lone sodium atom on a free-standing one-layer 1H-MoSe2 membrane with one missing Se atom in the top face, adsorption from the upper side, relaxed | r2SCAN+rVV10 | nearest-neighbor Na–Se distance 3.25 Å